r²SCAN+D3(BJ) gives Mo2SSe3 [#31] (under biaxial strain of -2.4% in the (001) plane, other dimensions fixed) a hole mass (harmonic mean over directions) of 0.996 m_e, an energy relative to the unstrained cell of 19.03 meV/atom and a mean in-plane stress, positive in tension of -6.508 GPa.